First-principles data

We ran PBE+D3(BJ) on Mg2ZnSi2GeP6 (space group No. 8) (remark: doubtful: it includes the strain energy of another functional's geometry) and found that its alloy formation enthalpy from the P31m parent compounds Mg3Si2GeP6 and Zn3Si2GeP6 is 5.982 meV per atom.